B3 beryllium monosulfide / r²SCAN / B0 97 GPa [observed: bulk modulus 105 GPa]
GaAgTeSe [I212121], (101) face / r²SCAN / surface energy γ 0.3 J/m²
Sc3AlO6 [R-3] / a search for hops corrected in HSE06 (with a learned potential, which alone relaxed some or all structures) / lowest barrier to long-range interstitial Cu migration with the HSE06 hybrid functional 1.373 eV
Ti7Zr5O24 [Pc], start: r²SCAN / G0W0@r2SCAN / lowest direct QP gap from one-shot GW starting from r2SCAN 5.05 eV / G₀W₀/r²SCAN gap difference Eg(direct) − Eg(fundamental) 0.01 eV
GaY2P [Cmcm] / HSE06 / cell volume per atom 24 A^3/atom
Na16Pt7SnH16F64 [C2/m] / r²SCAN / magnetic moment per atom 0.0 μB per atom
MoTaB [Cmcm], (131) face / r²SCAN / surface energy γ 3.4 J/m²
CaGe4O9 [C2] / r²SCAN / magnetic moment per atom 0.0 μB per atom
Ti7WC16O48 [P-1], (-111) face / r²SCAN / surface energy γ 0.5 J/m²
cadmium silicon diphosphide chalcopyrite, (110) face / r²SCAN / ionization energy 5.7 eV
Pt7MnSb2 [I4/mmm] / r²SCAN / E_form -0.4 eV per atom
CdDyCsSe3 [Cmcm] / HSE06 (remark: 4f levels left out) / computed band gap 3.1 eV [observed: band gap 2.51 eV (single crystal, (001) face)]